Relaxed structures from a DFT study of a Si vacancy near the interface of Si2N2O on Si(001)

They can include metastable forms and reference structures, such as a clean host or a free molecule. Learned potentials proposed many of the starting structures, and made any amorphous part.

A periodic cell (H8N50O25Si160), relaxed in r2SCAN:
243
Lattice="11.5491 0 0 0 11.5491 0 -0.0578 0.2343 28.0609" pbc="T T T"
O 7.378 7.472 0.111
N 11.327 0.231 0.17
N 3.503 3.335 0.359
Si 9.498 3.905 0.706
Si 6.548 11.479 0.672
Si 1.379 0.343 0.892
Si 5.103 3.697 0.914
Si 5.909 7.627 0.859
Si 1.379 7.78 0.896
Si 9.708 0.099 0.984
Si 10.489 7.812 0.992
Si 2.075 4.03 1.127
Si 1.903 9.816 2.04
Si 5.817 1.81 2.104
Si 9.631 5.869 2.07
Si 5.973 9.64 2.099
Si 5.594 5.708 2.182
Si 9.53 2.065 2.251
Si 9.766 9.676 2.254
Si 1.674 2.099 2.41
Si 1.929 5.988 2.356
Si 7.653 5.815 3.441
Si 3.905 9.761 3.374
Si 3.809 1.921 3.482
Si 7.627 1.992 3.59
Si 11.48 5.781 3.592
Si 7.794 9.621 3.571
Si 0.1 9.755 3.618
Si 11.364 2.049 3.743
Si 3.832 5.931 3.683
Si 3.832 0.049 4.882
Si 3.836 3.887 4.868
Si 7.676 3.943 4.896
Si 7.688 7.705 4.911
Si -0.011 7.77 4.914
Si 3.869 7.898 4.91
Si 7.702 11.585 4.911
Si 11.515 0.082 5.013
Si 11.48 3.956 5.049
Si 1.93 0.077 6.294
Si 5.759 0.065 6.254
Si 9.581 0.052 6.337
Si 1.932 3.903 6.273
Si 5.748 3.944 6.25
Si 9.544 3.943 6.339
Si 1.927 7.792 6.269
Si 5.771 7.807 6.296
Si 9.609 7.755 6.296
Si 5.762 2.014 7.608
Si 1.94 5.838 7.614
Si 5.735 5.85 7.642
Si 1.924 2.003 7.65
Si 9.582 2.002 7.669
Si 9.593 5.85 7.694
Si 1.9 9.704 7.655
Si 5.761 9.727 7.662
Si 9.578 9.68 7.687
Si -0.018 2.01 8.997
Si 3.849 2.034 8.992
Si 7.656 2.008 9.016
Si 0.014 5.813 8.991
Si 3.822 5.832 9.02
Si 7.655 5.846 9.028
Si -0.018 9.696 9.023
Si 3.83 9.72 9.022
Si 7.655 9.722 9.054
Si 0.006 7.735 10.336
Si 3.819 7.768 10.345
Si -0.018 0.101 10.362
Si 3.839 0.137 10.36
Si 7.656 0.114 10.411
Si 0.001 3.907 10.401
Si 3.81 3.915 10.415
Si 7.66 3.909 10.405
Si 7.64 7.776 10.374
Si 9.611 7.728 11.649
Si 9.615 0.101 11.731
Si 1.916 0.183 11.716
Si 5.714 7.719 11.725
Si 1.915 7.766 11.717
Si 5.722 0.135 11.779
Si 1.896 3.917 11.828
Si 5.733 3.916 11.776
Si 9.609 3.904 11.751
Si 5.684 9.683 13.001
Si 9.618 9.66 12.972
Si 1.899 9.773 12.952
Si 5.719 5.821 13.145
Si 1.911 5.881 13.145
Si 9.556 5.854 13.058
Si 5.741 2.038 13.226
Si 9.639 1.981 13.158
Si 1.887 2.001 13.262
Si 7.654 9.552 14.231
Si 0.02 9.814 14.314
Si 11.464 5.987 14.392
Si 3.737 9.659 14.37
Si 7.734 1.999 14.531
Si 7.664 5.788 14.474
Si 3.83 5.817 14.559
Si 3.811 2.081 14.689
Si 11.5 2.068 14.683
Si 7.675 11.423 15.565
Si 7.581 7.753 15.75
Si -0.03 7.975 15.68
Si 4.216 11.506 15.679
Si 11.51 4.182 15.85
Si 3.7 7.803 15.802
Si 7.808 3.93 15.94
Si 11.278 11.53 15.859
Si 3.778 4.015 16.148
Si 9.542 8.258 16.891
Si 5.915 10.652 16.994
Si 5.625 8.155 17.071
Si 1.773 7.84 17.211
Si 9.345 11.15 17.235
Si 5.883 3.682 17.259
Si 9.729 4.467 17.351
Si 1.717 4.558 17.38
O 9.253 1.042 18.029
N 1.562 6.201 17.999
N 1.723 9.298 18.005
N 9.068 9.619 18.044
N 6.095 2.209 18.276
H 10.034 3.392 18.315
O 5.328 7.277 18.434
O 1.366 3.366 18.464
Si 9.799 6.657 18.488
N 6.29 4.713 18.631
N 1.695 0.509 18.837
Si 6.154 0.54 18.788
N 8.262 7.184 19.083
Si 1.374 10.347 19.257
Si 5.429 5.975 19.434
Si 8.83 1.501 19.53
Si 1.623 2.125 19.498
Si 6.606 3.297 19.544
Si 8.287 8.866 19.504
N 11.058 7.218 19.597
N 4.858 11.24 19.606
Si 3.297 0.365 19.746
Si 1.092 6.548 19.686
N 7.498 0.495 19.905
N 3.328 2.086 19.882
N 4.018 5.149 19.921
H 7.871 6.675 19.872
O 6.798 9.403 19.91
N 8.206 3.046 20.013
O -0.005 9.922 20.025
N 2.366 7.445 20.381
O 10.108 1.203 20.467
Si 4.032 3.492 20.618
N 2.548 10.567 20.571
N 1.152 5.242 20.75
Si 10.904 8.572 20.673
O 5.632 3.153 20.837
O 6.24 6.451 20.824
Si 5.487 9.997 20.76
N 9.251 8.84 20.929
N 0.794 2.454 21.024
Si 2.84 5.679 21.126
N 4.747 8.583 21.467
Si 7.484 0.328 21.624
Si 10.825 2.078 21.646
Si 8.403 3.271 21.737
O 10.011 3.498 21.843
Si 1.33 3.92 21.786
N 3.013 3.976 21.828
Si 3.08 8.076 21.791
N 6.022 11.115 21.994
Si 5.905 7.432 22.116
O 0.014 8.301 22.142
H 7.64 4.426 22.186
Si 2.401 10.732 22.227
N 8.707 10.975 22.36
N 8.022 1.762 22.52
Si 8.697 9.288 22.484
N 3.028 6.552 22.601
N 7.19 8.457 22.731
O 3.597 11.683 22.698
O 1.061 11.39 22.819
N 2.587 9.232 22.954
Si 5.106 0.285 23.219
N 10.741 1.402 23.248
Si 9.131 0.706 23.433
N 5.169 1.992 23.385
H 6.045 2.494 23.378
N 0.803 4.237 23.464
N 5.392 6.373 23.48
H 6.786 8.83 23.593
Si 11.14 8.088 23.706
Si 0.822 1.043 23.88
O 7.959 6.072 23.872
N 10.562 6.507 23.9
N 9.754 9.12 23.914
N 2.213 2.079 23.958
Si 3.776 5.928 23.996
Si 3.885 2.576 24.297
N 3.51 4.266 24.444
Si 11.337 5.113 24.432
Si 1.902 3.632 24.642
Si 6.538 5.955 24.616
Si 2.235 9.345 24.607
Si 9.237 5.967 24.807
N 0.908 8.216 24.829
N 5.388 11.324 24.821
H 1.859 10.691 24.932
N 8.518 11.548 24.923
N 9.881 4.371 25.017
H 5.178 10.383 25.133
O 6.567 4.447 25.218
Si 9.216 10.018 25.283
O 0.576 0.684 25.453
N 3.225 6.719 25.457
O 3.506 9.25 25.695
O 6.449 7.076 25.806
N 0.632 5.573 25.91
Si 1.524 6.988 25.876
N 4.13 2.054 25.977
Si 5.414 0.947 26.068
O 8.08 9.182 26.112
N 6.86 1.934 26.153
O 8.952 6.7 26.235
N 9.795 1.736 26.321
N 1.632 3.248 26.326
O 10.412 10.481 26.3
Si 8.26 0.971 26.372
Si 9.766 3.436 26.433
Si 10.98 0.47 26.537
Si 6.877 3.607 26.59
Si 7.717 7.693 26.606
Si 3.575 7.919 26.641
Si 2.941 2.438 27.134
Si 0.793 4.429 27.243
N 8.371 3.875 27.361
N 2.001 7.705 27.389
O 5.453 11.635 27.466
O 5.789 4.226 27.577
H 10.022 8.198 27.646
N 10.792 3.967 27.698
O 4.727 8.027 27.742
O 2.404 1.024 27.796
N 8.148 0.284 28.016

A periodic cell (H8N50O25Si160), relaxed in r2SCAN:
243
Lattice="11.5491 0 0 0 11.5491 0 -0.0578 0.2343 28.0609" pbc="T T T"
O 7.36 7.472 0.1
N 11.333 0.227 0.152
N 3.501 3.34 0.347
Si 9.492 3.904 0.703
Si 6.54 11.479 0.656
Si 5.888 7.642 0.848
Si 1.382 0.339 0.893
Si 5.103 3.702 0.911
Si 1.37 7.782 0.892
Si 9.708 0.103 0.977
Si 10.479 7.818 0.995
Si 2.073 4.031 1.126
Si 1.898 9.819 2.046
Si 5.811 1.816 2.1
Si 9.621 5.874 2.071
Si 5.965 9.653 2.097
Si 9.528 2.07 2.249
Si 5.58 5.723 2.174
Si 9.762 9.688 2.259
Si 1.668 2.102 2.412
Si 1.921 5.992 2.356
Si 7.641 5.836 3.443
Si 3.901 9.779 3.388
Si 3.807 1.942 3.494
Si 7.622 2.009 3.59
Si 11.472 5.798 3.6
Si 7.787 9.642 3.576
Si 0.093 9.771 3.63
Si 3.825 5.949 3.688
Si 11.359 2.071 3.751
Si 3.83 0.073 4.899
Si 7.696 0.059 4.922
Si 3.835 3.911 4.887
Si 7.667 3.962 4.902
Si 7.682 7.728 4.919
Si 11.531 7.789 4.931
Si 3.868 7.916 4.925
Si 11.509 0.105 5.027
Si 11.47 3.978 5.066
Si 1.925 0.109 6.313
Si 5.759 0.099 6.278
Si 1.926 3.934 6.291
Si 5.749 3.976 6.276
Si 1.924 7.817 6.287
Si 5.772 7.836 6.316
Si 9.598 7.783 6.315
Si 9.573 0.084 6.355
Si 9.531 3.975 6.36
Si 5.767 2.049 7.643
Si 1.939 5.868 7.64
Si 1.921 2.037 7.675
Si 9.571 2.035 7.698
Si 5.747 5.886 7.674
Si 9.574 5.883 7.722
Si 1.898 9.735 7.673
Si 9.571 9.713 7.708
Si 5.764 9.761 7.686
Si 11.526 2.048 9.024
Si 3.846 2.07 9.022
Si 0.002 5.851 9.009
Si 3.829 5.869 9.042
Si 11.528 9.735 9.042
Si 3.829 9.759 9.041
Si 7.655 2.055 9.071
Si 7.652 5.9 9.098
Si 7.655 9.768 9.09
Si -0.017 0.138 10.39
Si 3.834 0.171 10.393
Si -0.012 3.953 10.427
Si 3.82 3.958 10.446
Si -0.004 7.774 10.355
Si 3.828 7.808 10.366
Si 7.644 7.846 10.445
Si 7.66 0.155 10.464
Si 7.662 3.958 10.479
Si 1.914 7.808 11.718
Si 9.634 7.821 11.718
Si 1.913 0.218 11.753
Si 5.712 0.174 11.82
Si 9.63 0.152 11.777
Si 1.891 3.97 11.834
Si 9.626 3.955 11.827
Si 5.695 7.811 11.789
Si 5.719 3.945 11.851
Si 1.9 9.788 12.976
Si 9.583 5.937 13.119
Si 9.683 9.746 13.072
Si 5.648 9.763 13.104
Si 9.676 2.02 13.227
Si 1.915 5.937 13.155
Si 5.722 5.889 13.179
Si 1.886 2.074 13.269
Si 5.715 2.051 13.299
Si 7.668 9.595 14.251
Si 0.103 9.947 14.43
Si 7.667 5.83 14.511
Si 11.506 6.1 14.454
Si 3.674 9.796 14.467
Si 7.74 1.966 14.554
Si 3.82 5.897 14.584
Si 0 2.096 14.737
Si 3.764 2.069 14.733
Si 7.686 11.406 15.644
Si -0.01 4.244 15.839
Si 7.593 7.8 15.778
Si 3.707 7.893 15.843
Si 0.037 8.095 15.79
Si 7.81 3.917 15.916
Si 3.506 11.599 16.013
Si 3.802 4.054 16.11
Si 0.25 11.637 16.139
Si 9.569 8.255 16.935
Si 5.745 10.744 16.894
N 1.902 11.647 16.966
Si 5.63 8.206 17.11
Si 5.892 3.674 17.24
Si 9.49 11.144 17.22
Si 9.727 4.427 17.316
Si 1.78 4.626 17.312
Si 1.837 7.854 17.322
O 9.284 1.046 18.004
N 1.661 6.215 18.073
N 9.116 9.619 18.077
N 2.152 0.779 18.267
N 6.087 2.189 18.264
H 10.072 3.365 18.283
O 1.441 3.518 18.486
Si 9.753 6.562 18.46
O 5.297 7.252 18.458
N 6.307 4.684 18.642
Si 6.157 0.489 18.728
N 8.247 7.162 19.072
Si 1.73 2.182 19.322
Si 5.471 5.946 19.439
Si 3.313 0.259 19.535
Si 8.836 1.456 19.493
Si 6.634 3.25 19.517
Si 8.31 8.851 19.475
Si 1.687 9.218 19.484
N 4.87 11.164 19.594
Si 1.083 6.431 19.718
N 10.988 6.922 19.683
O 0.103 9.495 19.815
N 7.495 0.463 19.873
H 7.868 6.677 19.881
O 6.824 9.361 19.93
N 3.328 1.952 19.954
N 8.235 3.009 19.984
N 4.086 5.075 20.003
O 10.104 1.115 20.44
N 2.112 7.775 20.357
N 2.447 10.539 20.373
Si 4.085 3.316 20.644
Si 10.856 8.346 20.672
Si 5.518 9.973 20.744
O 5.682 3.05 20.834
N 1.32 5.223 20.833
O 6.263 6.426 20.839
N 0.801 2.411 20.886
N 9.255 8.784 20.924
Si 2.987 5.396 21.264
N 4.73 8.543 21.422
Si 7.495 0.305 21.591
Si 10.85 2.008 21.57
Si 8.443 3.238 21.699
O 10.058 3.443 21.783
Si 1.339 3.796 21.783
Si 3.081 8.051 21.792
N 3.054 3.79 21.876
N 6.039 11.087 21.982
Si 5.914 7.414 22.109
O -0.012 8.213 22.146
Si 2.384 10.724 22.084
H 7.706 4.409 22.155
N 8.717 10.947 22.331
N 8.037 1.739 22.492
N 3.058 6.517 22.534
Si 8.7 9.265 22.469
O 3.602 11.667 22.503
N 7.181 8.444 22.729
O 1.077 11.401 22.717
N 2.567 9.242 22.884
Si 5.071 0.276 23.155
N 10.76 1.366 23.197
N 5.144 1.982 23.35
Si 9.14 0.682 23.404
H 6.041 2.451 23.364
N 0.797 4.174 23.438
N 5.387 6.359 23.476
H 6.799 8.796 23.61
Si 11.117 8.053 23.709
Si 0.827 1.006 23.845
O 7.957 6.048 23.868
N 10.554 6.471 23.9
N 9.746 9.095 23.905
N 2.217 2.045 23.953
Si 3.782 5.927 24.007
Si 3.883 2.569 24.292
N 3.486 4.265 24.433
Si 11.331 5.07 24.405
Si 6.537 5.934 24.614
Si 2.213 9.351 24.552
Si 1.886 3.6 24.655
Si 9.231 5.933 24.811
N 0.91 8.202 24.794
H 1.834 10.699 24.849
N 5.304 11.325 24.769
N 8.516 11.531 24.898
N 9.879 4.338 25.004
H 5.138 10.377 25.082
O 6.55 4.425 25.205
Si 9.209 10.002 25.273
O 0.562 0.643 25.412
N 3.219 6.739 25.425
O 3.47 9.259 25.648
O 6.446 7.058 25.796
N 0.663 5.533 25.864
Si 1.518 6.978 25.859
Si 5.405 0.933 26.039
N 4.134 2.061 25.969
N 6.857 1.914 26.116
O 8.07 9.162 26.09
O 8.945 6.677 26.232
N 9.799 1.716 26.296
N 1.621 3.212 26.328
O 10.405 10.461 26.287
Si 8.26 0.956 26.354
Si 9.763 3.411 26.43
Si 10.982 0.45 26.524
Si 6.871 3.583 26.58
Si 7.712 7.677 26.603
Si 3.557 7.944 26.622
Si 2.947 2.428 27.141
Si 0.793 4.413 27.239
N 8.367 3.85 27.347
N 1.989 7.701 27.368
O 5.464 11.612 27.427
O 5.787 4.21 27.565
H 10.006 8.206 27.649
N 10.785 3.969 27.682
O 4.72 8.06 27.706
O 2.418 1.01 27.796
N 8.147 0.283 28

A periodic cell (H8N50O25Si160, charge +1, net moment 1 μB), relaxed in r2SCAN:
243
Lattice="11.5491 0 0 0 11.5491 0 -0.0578 0.2343 28.0609" pbc="T T T"
O 7.346 7.427 0.086
N 11.323 0.238 0.167
N 3.491 3.367 0.346
Si 6.517 11.473 0.641
Si 9.485 3.894 0.694
Si 5.879 7.621 0.838
Si 1.387 0.352 0.887
Si 5.1 3.707 0.913
Si 1.391 7.786 0.879
Si 9.697 0.095 0.992
Si 10.495 7.797 0.988
Si 2.061 4.042 1.134
Si 1.913 9.82 2.038
Si 5.803 1.804 2.088
Si 9.635 5.854 2.077
Si 5.966 9.636 2.082
Si 9.529 2.061 2.25
Si 5.588 5.709 2.184
Si 9.77 9.666 2.252
Si 1.674 2.1 2.414
Si 1.939 5.998 2.361
Si 3.915 9.754 3.389
Si 3.812 1.917 3.492
Si 7.655 5.805 3.454
Si 7.623 1.979 3.582
Si 11.49 5.775 3.606
Si 7.795 9.613 3.565
Si 0.107 9.752 3.623
Si 3.841 5.918 3.707
Si 11.365 2.046 3.751
Si 3.852 0.047 4.901
Si 3.857 3.868 4.9
Si 7.684 3.917 4.91
Si 7.704 7.702 4.92
Si 0.007 7.768 4.931
Si 3.897 7.889 4.936
Si 7.718 11.579 4.917
Si 11.53 0.08 5.03
Si 11.494 3.945 5.072
Si 1.95 0.072 6.318
Si 5.788 0.064 6.277
Si 1.95 3.882 6.303
Si 5.774 3.902 6.294
Si 1.952 7.782 6.293
Si 5.806 7.797 6.331
Si 9.626 7.752 6.315
Si 9.555 3.924 6.368
Si 9.596 11.598 6.361
Si 1.976 5.821 7.638
Si 1.956 1.985 7.7
Si 5.804 1.976 7.693
Si 9.604 1.987 7.726
Si 5.794 5.819 7.659
Si 9.613 5.842 7.713
Si 1.934 9.699 7.681
Si 5.806 9.737 7.692
Si 9.606 9.677 7.715
Si 0.04 5.795 9.004
Si 3.884 5.803 9.021
Si 3.873 9.726 9.045
Si 0.016 1.984 9.055
Si 3.873 1.99 9.072
Si 7.707 1.979 9.133
Si 7.696 5.823 9.085
Si 0.017 9.687 9.05
Si 7.697 9.733 9.104
Si 0.044 7.716 10.346
Si 3.909 7.751 10.315
Si 0.049 3.901 10.437
Si 3.897 3.911 10.448
Si 7.649 7.775 10.397
Si 0.028 11.618 10.43
Si 3.848 0.088 10.473
Si 7.743 3.906 10.515
Si 7.745 11.624 10.556
Si 9.625 7.712 11.635
Si 2.016 7.729 11.65
Si 1.971 3.912 11.82
Si 5.736 7.765 11.785
Si 5.76 0.119 11.866
Si 9.722 3.845 11.879
Si 5.793 3.941 11.87
Si 1.903 11.639 11.862
Si 9.747 11.582 11.905
Si 2.006 5.892 13.11
Si 9.64 5.875 13.078
Si 9.717 9.526 13.102
Si 1.889 9.588 13.055
Si 5.652 9.689 13.131
Si 5.757 5.887 13.23
Si 1.998 2.041 13.272
Si 5.845 2.046 13.287
Si 9.845 1.927 13.361
Si 0.038 6.34 14.304
Si 7.689 9.562 14.258
Si 0.083 8.869 14.413
Si 7.744 5.836 14.513
Si 3.686 9.74 14.523
Si 7.847 1.959 14.599
Si 3.908 2.078 14.678
Si 3.835 5.915 14.657
Si 0.241 2.218 14.868
Si 7.692 11.388 15.657
Si 0.064 4.479 15.795
Si 7.709 7.808 15.794
Si 7.872 3.941 15.931
Si 3.645 11.641 15.943
Si 3.714 7.898 16.012
Si 3.82 4.036 16.126
Si 0.091 9.896 16.549
Si 1.187 0.527 16.63
Si 5.781 10.737 16.912
Si 9.649 8.454 16.988
Si 5.73 8.214 17.095
Si 5.925 3.669 17.218
Si 9.806 4.522 17.291
Si 9.355 11.033 17.319
Si 1.78 4.656 17.351
N 1.253 9.397 17.899
O 9.352 0.985 18.045
N 1.584 6.259 18.088
Si 2.252 7.919 18.065
N 6.112 2.17 18.244
N 8.945 9.604 18.231
H 10.16 3.462 18.269
Si 9.851 6.679 18.427
N 1.008 0.682 18.457
O 1.415 3.468 18.464
O 5.382 7.276 18.456
N 6.318 4.675 18.639
Si 6.153 0.482 18.751
N 8.29 7.114 19.047
Si 1.046 10.591 19.18
Si 1.49 2.125 19.374
Si 5.493 5.955 19.408
Si 8.847 1.452 19.511
Si 6.619 3.235 19.502
Si 8.26 8.763 19.565
Si 1.018 6.514 19.722
N 11.019 7.188 19.665
N 4.91 11.206 19.734
N 3.216 1.997 19.772
H 7.962 6.499 19.783
N 7.5 0.462 19.897
N 4.04 5.121 19.879
N 8.212 3.003 20
N 2.309 7.742 20.012
O 6.805 9.327 19.982
O 11.396 9.972 20.092
Si 3.564 0.429 20.299
N 2.25 10.882 20.38
O 10.08 1.166 20.518
Si 4 3.413 20.48
O 5.566 3.023 20.748
Si 10.837 8.556 20.704
N 1.224 5.301 20.827
O 6.237 6.423 20.834
Si 5.575 9.97 20.809
N 0.741 2.464 20.962
N 9.191 8.711 21.014
Si 2.931 5.485 21.142
N 4.742 8.576 21.399
Si 7.519 0.313 21.613
Si 3.085 8.116 21.589
Si 10.79 2.076 21.657
Si 8.385 3.25 21.716
O 9.99 3.504 21.845
Si 1.304 3.877 21.782
N 3.013 3.859 21.758
O 3.606 0.243 22.126
H 7.579 4.388 22.138
Si 5.893 7.418 22.102
O 0.039 8.315 22.133
Si 2.232 10.767 22.072
N 6.064 11.097 22.054
N 3.045 6.604 22.413
N 8.736 10.955 22.355
N 8.013 1.748 22.523
Si 8.659 9.268 22.526
N 7.123 8.476 22.765
N 2.584 9.299 22.771
O 1.04 11.438 22.847
Si 5.058 0.35 23.12
H 5.983 2.53 23.236
N 10.726 1.42 23.271
N 5.102 2.037 23.309
N 0.787 4.226 23.434
N 5.356 6.372 23.445
Si 9.113 0.693 23.451
H 6.706 8.823 23.63
Si 11.115 8.084 23.687
O 7.921 6.042 23.827
Si 0.794 1.081 23.926
N 2.21 2.084 23.944
Si 3.739 5.981 23.921
N 10.538 6.501 23.861
N 9.729 9.097 23.932
Si 3.875 2.632 24.294
N 3.465 4.315 24.352
Si 11.312 5.111 24.407
Si 2.252 9.342 24.482
Si 1.88 3.653 24.64
Si 6.505 5.94 24.591
N 0.934 8.225 24.737
N 5.093 11.389 24.727
Si 9.204 5.952 24.765
H 1.926 10.702 24.808
N 8.467 11.523 24.918
N 9.865 4.363 24.981
H 4.936 10.434 25.032
O 6.518 4.434 25.189
Si 9.191 10.005 25.3
N 3.19 6.744 25.372
O 0.59 0.662 25.474
O 3.526 9.225 25.56
Si 1.507 7.008 25.839
O 6.425 7.078 25.758
N 0.625 5.582 25.866
Si 5.363 0.969 26.03
N 4.13 2.137 25.964
N 6.833 1.919 26.095
O 8.054 9.17 26.117
O 8.92 6.686 26.188
N 9.782 1.722 26.276
N 1.624 3.275 26.309
O 10.4 10.482 26.284
Si 8.238 0.965 26.369
Si 9.748 3.426 26.407
Si 10.968 0.467 26.55
Si 6.851 3.593 26.568
Si 7.689 7.673 26.591
Si 3.57 7.933 26.581
Si 2.933 2.476 27.14
Si 0.774 4.45 27.24
N 8.352 3.851 27.328
N 2 7.732 27.334
O 5.454 11.606 27.384
O 5.776 4.218 27.56
H 10.018 8.165 27.639
N 10.772 3.97 27.66
O 4.722 8.038 27.677
O 2.402 1.049 27.771
N 8.132 0.293 28.003

A periodic cell (H8N50O25Si160, charge +1, net moment 1 μB), relaxed in r2SCAN:
243
Lattice="11.5491 0 0 0 11.5491 0 -0.0578 0.2343 28.0609" pbc="T T T"
O 7.349 7.457 0.103
N 11.323 0.245 0.172
N 3.497 3.341 0.351
Si 9.487 3.919 0.712
Si 6.534 11.491 0.673
Si 1.381 0.343 0.897
Si 5.096 3.707 0.918
Si 5.886 7.631 0.863
Si 1.363 7.775 0.906
Si 9.697 0.112 0.989
Si 10.477 7.818 0.99
Si 2.072 4.034 1.132
Si 1.902 9.819 2.034
Si 5.816 1.825 2.106
Si 9.624 5.881 2.076
Si 5.965 9.651 2.093
Si 5.584 5.717 2.188
Si 9.761 9.688 2.25
Si 9.526 2.08 2.252
Si 1.676 2.103 2.413
Si 1.926 5.991 2.363
Si 7.648 5.834 3.445
Si 3.904 9.78 3.372
Si 3.814 1.946 3.492
Si 7.626 2.015 3.593
Si 11.477 5.795 3.596
Si 7.791 9.64 3.565
Si 0.099 9.768 3.612
Si 11.364 2.068 3.742
Si 3.83 5.949 3.693
Si 3.84 0.069 4.883
Si 7.708 0.056 4.907
Si 3.847 3.911 4.885
Si 7.679 3.965 4.904
Si 7.694 7.729 4.907
Si -0.005 7.789 4.912
Si 3.876 7.923 4.91
Si 11.522 0.099 5.007
Si 11.486 3.973 5.052
Si 1.937 0.101 6.291
Si 5.77 0.093 6.256
Si 9.59 0.075 6.331
Si 1.938 3.928 6.279
Si 5.761 3.979 6.272
Si 9.554 3.969 6.342
Si 1.936 7.818 6.268
Si 5.783 7.842 6.291
Si 9.617 7.782 6.293
Si 5.782 2.039 7.617
Si 1.956 5.868 7.615
Si 1.939 2.025 7.651
Si 9.599 2.025 7.664
Si 5.763 5.904 7.651
Si 9.608 5.88 7.691
Si 1.914 9.731 7.654
Si 9.596 9.708 7.683
Si 5.782 9.758 7.663
Si -0.002 2.034 8.995
Si 7.683 2.04 9.021
Si 3.863 2.055 8.995
Si 0.029 5.854 8.989
Si 3.842 5.879 9.015
Si 7.686 5.906 9.045
Si 0 9.729 9.023
Si 3.849 9.751 9.015
Si 7.68 9.762 9.055
Si 0.029 7.775 10.345
Si 0.01 0.131 10.367
Si 7.7 0.148 10.419
Si 3.857 0.153 10.368
Si 0.017 3.943 10.384
Si 3.847 3.956 10.392
Si 7.677 3.956 10.394
Si 3.835 7.812 10.351
Si 7.707 7.839 10.403
Si 1.938 0.193 11.73
Si 9.625 3.973 11.732
Si 5.751 7.749 11.7
Si 1.928 7.837 11.734
Si 9.685 7.854 11.722
Si 9.656 0.145 11.75
Si 5.758 0.15 11.766
Si 5.755 3.912 11.777
Si 1.928 3.97 11.779
Si 5.751 9.693 12.973
Si 1.891 9.816 13.043
Si 9.681 2.058 13.131
Si 5.759 5.837 13.107
Si 1.935 5.924 13.113
Si 9.597 5.924 13.054
Si 9.799 9.787 13.118
Si 5.745 2.033 13.242
Si 1.939 2.067 13.2
Si 7.733 9.51 14.186
Si 3.83 9.701 14.322
Si 11.504 6.102 14.381
Si 7.774 1.996 14.504
Si 0.015 2.243 14.534
Si 3.864 5.814 14.503
Si 7.691 5.781 14.451
Si 0.166 10.126 14.617
Si 3.805 2.029 14.686
Si 7.613 11.382 15.481
Si 7.586 7.732 15.731
Si 3.764 7.81 15.715
Si -0.026 8.099 15.689
Si 0.013 4.275 15.807
Si 7.825 3.908 15.909
Si 3.83 11.467 15.852
Si 3.81 4.018 16.085
Si 9.529 8.166 16.925
Si 5.852 10.669 16.904
Si 1.833 7.827 17.08
Si 5.632 8.146 17.061
Si 5.892 3.665 17.218
Si 1.867 11.015 17.195
Si 9.757 4.388 17.3
Si 1.791 4.64 17.312
Si 8.86 10.986 17.352
O 9.266 0.868 18.011
N 1.683 6.286 18.036
N 1.895 9.42 17.973
N 8.952 9.481 18.128
N 6.084 2.168 18.237
H 10.088 3.273 18.219
O 5.314 7.24 18.429
N 1.865 0.628 18.507
O 1.444 3.488 18.45
Si 9.759 6.519 18.488
N 6.299 4.67 18.629
Si 6.119 0.486 18.739
N 8.238 7.031 19.141
Si 1.674 2.178 19.362
Si 5.485 5.951 19.43
Si 8.834 1.423 19.499
Si 6.627 3.233 19.493
Si 8.221 8.705 19.574
N 4.818 11.181 19.591
Si 3.264 0.309 19.662
Si 1.103 6.527 19.689
N 11 6.998 19.661
Si 1.599 9.434 19.684
N 7.476 0.442 19.871
N 3.325 2.018 19.885
N 8.229 2.982 19.952
N 4.09 5.101 19.985
H 7.931 6.506 19.955
O 6.766 9.331 19.952
O 0.01 9.606 19.987
N 2.07 7.899 20.339
O 10.116 1.131 20.43
Si 4.083 3.364 20.624
N 2.449 10.63 20.577
Si 10.815 8.356 20.738
O 5.673 3.052 20.81
N 1.331 5.278 20.775
O 6.233 6.458 20.842
Si 5.468 9.983 20.762
N 0.783 2.456 20.902
N 9.187 8.699 20.994
Si 2.99 5.428 21.246
N 4.688 8.566 21.436
Si 7.474 0.299 21.598
Si 10.832 2.036 21.584
Si 8.416 3.235 21.677
O 10.027 3.466 21.767
Si 1.321 3.861 21.771
Si 3.04 8.1 21.811
N 3.04 3.822 21.853
N 5.999 11.114 21.981
H 7.664 4.409 22.101
Si 5.872 7.433 22.125
O -0.03 8.205 22.193
Si 2.389 10.765 22.262
N 8.7 10.944 22.335
N 8.023 1.739 22.475
N 3.033 6.548 22.512
Si 8.653 9.261 22.523
O 3.591 11.72 22.668
N 7.119 8.474 22.767
O 1.047 11.406 22.836
N 2.565 9.248 22.974
Si 5.099 0.313 23.21
N 10.733 1.401 23.206
Si 9.123 0.69 23.41
N 5.145 2.023 23.369
H 6.03 2.51 23.437
N 0.783 4.227 23.418
N 5.358 6.369 23.471
H 6.712 8.839 23.63
Si 11.086 8.065 23.756
Si 0.796 1.066 23.892
O 7.929 6.05 23.852
N 10.52 6.486 23.916
N 9.713 9.105 23.939
N 2.183 2.102 23.955
Si 3.755 5.954 23.998
Si 3.856 2.593 24.298
N 3.469 4.297 24.426
Si 11.302 5.086 24.405
Si 6.513 5.956 24.612
Si 2.184 9.355 24.639
Si 1.866 3.658 24.665
Si 9.196 5.934 24.809
N 0.868 8.213 24.847
N 5.368 11.346 24.806
H 1.789 10.698 24.938
N 8.504 11.554 24.905
N 9.856 4.343 25.001
H 5.188 10.4 25.117
O 6.535 4.453 25.215
Si 9.19 10.026 25.302
N 3.197 6.773 25.409
O 0.55 0.697 25.451
O 3.45 9.284 25.724
N 0.665 5.519 25.849
O 6.425 7.1 25.774
Si 1.501 6.974 25.874
N 4.117 2.072 25.965
Si 5.402 0.964 26.067
N 6.848 1.946 26.132
O 8.056 9.188 26.123
O 8.911 6.683 26.225
N 9.782 1.736 26.312
N 1.618 3.228 26.333
O 10.397 10.489 26.298
Si 8.245 0.979 26.369
Si 9.748 3.431 26.438
Si 10.966 0.478 26.551
Si 6.862 3.614 26.594
Si 7.69 7.693 26.605
Si 3.544 7.937 26.648
Si 2.935 2.434 27.145
Si 0.786 4.417 27.249
N 8.357 3.879 27.358
N 1.98 7.667 27.388
O 5.442 11.65 27.455
O 5.772 4.239 27.571
H 10.014 8.188 27.638
N 10.775 3.988 27.684
O 4.71 8.025 27.727
O 2.406 1.014 27.791
N 8.136 0.297 28.007
